First-principles data

We ran hybrid DFT (HSE06) on a rhombohedral Ge<sub>4</sub>C(11-20) slab (No. 166) (t<sub>film</sub> = 5.6 Å) and found that its density of states within about 0.2 eV of the Fermi level is 0.251 states/eV per atom.
We ran hybrid DFT (HSE06) on a neutral selenium-site vacancy (V<sub>Se</sub>) (6-fold site) in cubic Ca<sub>6</sub>ZrSe<sub>8</sub> (No. 225) (30-site supercell, all Δμ = 0 relative to the elemental phases) (remark: doubtful: it includes the strain energy of another functional's geometry) and found that its formation energy is 4.83 eV.
We ran DFT-PBEsol on orthorhombic Ga<sub>7</sub>As<sub>6</sub>Sb (No. 44) and found that its theoretical gap between filled and empty levels is 0.025 eV.
When neutral gallium on the phosphorus site (Ga<sub>P</sub>) in orthorhombic ordered GaP<sub>0.25</sub>As<sub>0.25</sub>Sb<sub>0.5</sub> (No. 25) (supercell of 32 atoms) is calculated with DFT (r2SCAN), the mean outward shift of the defect site's first shell of neighbours is 0.053 Å and the largest shift of a host atom is 0.161 Å.
We ran DFT-PBEsol on copper-site iron (Fe<sub>Cu</sub>) (4-fold site) in rhombohedral Mn<sub>3</sub>Cu<sub>3</sub>Se<sub>8</sub> (No. 166) (1 in every 6 substituted) and found that its density of states within about 0.4 eV of the Fermi level is 0.669 states/eV per atom, its spin polarisation near the Fermi level is -20.19 %, its net spin moment of the cell is 17.2 μB and its largest spin moment on one atom is 2.608 μB.
We ran DFT (r2SCAN) on the (100) surface of SrZn2Al2 (I4/mmm) (8.4 Å film) (remark: doubtful) and found that its density of states within about 0.2 eV of the Fermi level is 0.434 states/eV per atom.
When triclinic MnAsSeS<sub>3</sub> (No. 2) is calculated with r²SCAN+rVV10, the density is 4.200 g/cm³, the mean distance to the nearest neighbour is 2.365 Å, the lattice constant a is 6.135 Å, the lattice constant b is 6.879 Å, the lattice constant c is 6.930 Å and the mean distance from Se to its 3 nearest neighbours is 2.484 Å.
We ran HISS on a monoclinic Ag<sub>2</sub>HgGeSSe<sub>3</sub>(010) slab (No. 8) (t<sub>film</sub> = 4.1 Å) and found that its theoretical smallest direct gap is 3.189 eV.
When monoclinic ordered Cs<sub>0.5</sub>Rb<sub>0.5</sub>KPtTe<sub>2</sub> (No. 5) is calculated with DFT (LDA) (remark: doubtful: it includes the strain energy of another functional's geometry), the energy of mixing from RbKPtTe2 and CsKPtTe2 in the Imm2 structure is 0.658 meV/atom.
When cubic LiZrPtGa (No. 216) is calculated with WC (remark: doubtful: it includes the strain energy of another functional's geometry), the formation energy is -0.85 eV/atom.
When monoclinic Mg<sub>3</sub>Se<sub>2</sub>S (No. 8) is calculated with SevenNet-0 (machine-learned potential), the volume is 25.7 Å³/atom.
We ran OFR2 on monoclinic K<sub>2</sub>SrCd<sub>2</sub>O<sub>4</sub> (No. 12) and found that its mean electron effective mass is 0.43 m_e.
When a neutral rhodium self-interstitial (Rh<sub>i</sub>) in trigonal Zr<sub>6</sub>RhSb<sub>2</sub> (No. 157) (supercell of 27 atoms) is calculated with DFT-PBEsol, the density of states within about 0.4 eV of the Fermi level is 0.770 states/eV per atom.
When the (010) surface of Ag2HgGeSeTe3 (Cm) (13.3 Å film) is calculated with PET-MAD-S 1.6 (machine-learned potential), the surface energy is 0.31 J/m2.
When monoclinic Sr<sub>2</sub>MgPoO<sub>6</sub> (No. 12) is calculated with vdW-DF2, the theoretical widest gap near the Fermi level is 3.190 eV and the theoretical gap between filled and empty levels is 1.255 eV.
We ran DFT (LDA) on monoclinic Y<sub>5</sub>SiSe<sub>5</sub> (No. 12) (remark: doubtful: it includes the strain energy of another functional's geometry) and found that its formation energy is -1.78 eV/atom.
We ran DFT-PBEsol on the (100) surface of In5P4As (I-4) (18.7 Å film) and found that its ionization energy is 4.67 eV.
We ran DFT (r2SCAN) on TaNb3O10 (P1) and found that its lattice constant a is 3.828 Å, its lattice constant b is 6.738 Å and its lattice constant c is 7.904 Å.
We ran DFT (r2SCAN) on the (110) surface of NiMoO4 (Cmcm) (14.1 Å film) and found that its largest spin moment on one atom is 1.711 μB.
We ran DFT (r2SCAN) on orthorhombic TiRh<sub>6</sub>Al<sub>5</sub> (No. 65) and found that its lattice constant a is 4.229 Å, its lattice constant b is 12.68 Å, its lattice constant c is 6.036 Å, its density is 8.213 g/cm³, its mean distance to the nearest neighbour is 2.587 Å and its shortest distance between two atoms is 2.579 Å.
When Ti2Cu3Ga (P2/m) is calculated with DFT (r2SCAN), the volume is 13.9 Å³/atom.
When zirconium-site sodium (Na<sub>Zr</sub>) in Zr<sub>2</sub>InN MAX phase (1 in every 16 substituted) is calculated with r²SCAN+SOC, the density of states within about 0.4 eV of the Fermi level is 0.348 states/eV per atom.
When titanium-site tantalum (Ta<sub>Ti</sub>) in pseudobrookite MgTi<sub>2</sub>O<sub>5</sub> (1 in every 12 substituted) is calculated with DFT (r2SCAN), the lattice constant a is 3.750 Å, the lattice constant b is 9.743 Å, the lattice constant c is 10.05 Å, the mean distance from the doped site to its 6 nearest neighbours is 1.987 Å and the change in volume per atom is 1.136 %.
We ran hybrid DFT (HSE06) on a tetragonal TiNi<sub>5</sub>Cu<sub>2</sub>(100) slab (No. 139) (t<sub>film</sub> = 3.6 Å) and found that its density of states within about 0.2 eV of the Fermi level is 0.425 states/eV per atom.
We ran r²SCAN+SOC on gallium-site silicon (Si<sub>Ga</sub>) (8-fold site) in tetragonal CaRhGa<sub>3</sub> (No. 107) (1 in every 15 substituted) and found that its density of states within about 0.4 eV of the Fermi level is 0.444 states/eV per atom.
We ran DFT (r2SCAN) on oxygen-site nitrogen (N<sub>O</sub>) (4-fold site) in triclinic ordered Ba<sub>0.5</sub>Ca<sub>0.5</sub>RuO<sub>4</sub> (No. 2) (1 in every 24 substituted) and found that its net spin moment of the cell is 11 μB and its largest spin moment on one atom is 0.921 μB.
We ran r²SCAN+D3(BJ)-ATM+SOC on a tetragonal Ti<sub>4</sub>TaN<sub>4</sub>(100) slab (No. 87) (t<sub>film</sub> = 6.6 Å) and found that its work function is 2.89 eV.
We ran hybrid DFT (HSE06) on a tetragonal BaRhIrSn<sub>2</sub>(100) slab (No. 119) (t<sub>film</sub> = 4.4 Å) and found that its theoretical band gap is 0.00 eV.
When cubic V<sub>6</sub>AlSn (No. 200) is calculated with SevenNet-l3i5 (machine-learned potential), the energy of mixing from V3Sn and V3Al in the Pm-3n structure is -9.664 meV/atom.
We ran DFT (r2SCAN) on a 2D sheet of As<sub>2</sub>O<sub>3</sub> and found that its ionization energy is 6.33 eV.
When cobalt-site magnesium (Mg<sub>Co</sub>) (site 1 of 2) in rhombohedral Ca<sub>3</sub>Co<sub>2</sub>O<sub>6</sub> (No. 167) (1 in every 8 substituted) is calculated with r²SCAN+rVV10, the substitution energy is -3.31 eV.
When sodium-site magnesium (Mg<sub>Na</sub>) in cubic Rb<sub>2</sub>NaAsF<sub>6</sub> (No. 225) (1 in every 4 substituted) is calculated with r²SCAN+rVV10, the substitution energy is 0.33 eV.